Computed values

According to r²SCAN, ZnMn3O7 (R-3) (remark: the magnetic order is undecided) has a maximum atomic magnetic moment μ$_{max}$ of 2.50 μ_B, a J$_s$ of 0.90 T and a FM stabilisation energy against the most favourable competing order of 0.0 meV per magnetic atom.